Calculated properties

Crystal, Space group, Method, "d ln ρ_e-ph/dT at room temperature (r2SCAN, SOC-corrected where applicable) [% per K]"
KNa8Tl4, I4/mmm, "Ziman's formula (on r²SCAN's electron-phonon coupling, with PBEsol's spin-orbit correction)", 0.338
MnP-type PtGe, Pnma, "Ziman's formula (on r²SCAN's electron-phonon coupling, with PBEsol's spin-orbit correction)", 0.346